DFT results

1. Rb2CuAuI2Br4 [Fmmm]: TPSS (remark: doubtful: it includes the strain energy of another functional's geometry) alloy formation enthalpy from the I4/mmm parent compounds Rb2CuAuI6 and Rb2CuAuBr6 -4.973 meV per atom
2. Rb2CuAuIBr5 [Fmm2]: DFT-PBEsol (remark: doubtful: the cell and its end members may not have kept one structure) alloy formation enthalpy from the I4/mmm parent compounds Rb2CuAuI6 and Rb2CuAuBr6 -2.475 meV per atom